DFT results

[r2SCAN molecular dynamics] fluorinated monoclinic HfO2(-111), with 18.3 F per nm², one impact of a neutral 50 eV Kr atom, incident along the normal, on a line that passes 1.14 Å from F 1.0 Å above the top and 1.30 Å from Hf 0.5 Å below the top, slab at 0 K (remark: not checked against measurements; one trajectory, not a mean): final kinetic energy of the scattered Kr atom = 3.49 eV, E_f/Ei of the scattered Kr = 7.0 %, angle between the outgoing direction of the reflected Kr and the surface normal = 12 degrees, scattering angle of reflected Kr relative to the incident direction = 168 degrees